Crystal	Symmetry	Case	Method	Remark	Result
the reaction MoO(OH)Cl2* → MoOCl2* + OH* on Mo(111)	-	-	RPBE//rev-vdW-DF2	-	forward activation barrier from the adsorbed reactant 0.31 eV
Hf₅NiSn₃	P6₃/mcm	r2SCAN-relaxed structure	PBEsol + Boltzmann transport with a constant relaxation time	the same calculation in r2SCAN missed its lab check on Hall coefficients for a constant mean free path; a component's sign depends on the scattering that is assumed; so anisotropic that a polycrystal's value can lie far from the mean	ordinary R_H (B ∥ a, B → 0, 295 K) -1.69 ×10⁻¹⁰ m³/C; initial slope dρ_H/dB of the ordinary Hall resistivity at 295 K for B ∥ c (negative if electron-like) -6.54 ×10⁻¹⁰ m³/C; ordinary R_H at 295 K (low-field limit, directional average, negative if electron-like) -3.30 ×10⁻¹⁰ m³/C
beta-Ga₂O₃	C2/m	fluorine-on-oxygen substitution, 4i Wyckoff site, 3 Ga neighbours, mean distance 1.91 Å	HSE06 + a hydrogenic model with r2SCAN's band mass	the host's gap may be too narrow; this method missed its lab check	(+1/0) level relative to the valence band maximum 4.19 eV; (+1/0) level's depth below the conduction band minimum 0.03 eV
F-terminated Si(111) with one F per top-layer Si atom	-	etch step (*Si)SiF3 → *SiF + SiF2(g) (SiF2 leaving; once the site has reacted with 2 F2), 1.15 nm² surface cell	HSE06-D3(BJ)//r2SCAN+rVV10	not checked against measurements; an adsorbed atom starts beneath the surface	ΔE_rxn before desorption of the products 1.53 eV